Computed values

We ran r2SCAN+rVV10 on an Al atom (in C2H6Al; bonded to 2 C, and to 4 W of the surface) of the adsorbed product of the step AlHMe2 → AlMe2* + H* on clean W(110) surface (surface coverage 0.88 nm⁻²) (remark: the product may have lower forms) and found that its shortest Al–C bond length is 1.95 angstrom, its length of the longest aluminum–carbon bond is 2.06 angstrom, its minimum Al–W bond distance to the substrate is 2.67 angstrom, its distance from Al to the farthest surface W atom bonded to it is 3.20 angstrom and its height relative to the topmost heavy atom of the surface before adsorption is 2.2 angstrom.
When an Al atom (bonded to 3 C, and to O of the surface) of intact adsorbed AlMe3 on amorphous Si2N2O with 1.7 NH2, 3.4 OH and 3.4 NH per nm² (coverage 0.85 per nm²) is calculated with r2SCAN+rVV10 (remark: one small patch, and a learned potential made the glass; the surface is metastable, as it has a lower form), the shortest Al–C bond length is 1.97 angstrom, the length of the longest aluminum–carbon bond is 1.98 angstrom, the bond length between adsorbate Al and surface O is 1.96 angstrom and the height relative to the topmost heavy atom of the surface before adsorption is 0.7 angstrom.
We ran r2SCAN+rVV10 on an Al atom (in C2H6Al; bonded to 2 C, and to 3 Co of the surface) of the adsorbed product of the step AlHMe2 → AlMe2* + H* on clean Co(0001) surface (surface coverage 1.19 nm⁻²) (remark: the product may have lower forms) and found that its shortest Al–C bond length is 1.95 angstrom, its length of the longest aluminum–carbon bond is 2.02 angstrom, its minimum Al–Co bond distance to the substrate is 2.48 angstrom, its distance from Al to the farthest surface Co atom bonded to it is 2.50 angstrom and its height relative to the topmost heavy atom of the surface before adsorption is 2.1 angstrom.